{"formula": "NiPd₂", "sg": "I4/mmm", "xc": "HSE06", "calculated bandgap [eV]": 0.00}
{"formula": "AlC₂Mo₂Ti MAX phase", "xc": "LAK", "calculated bandgap [eV]": 0.00}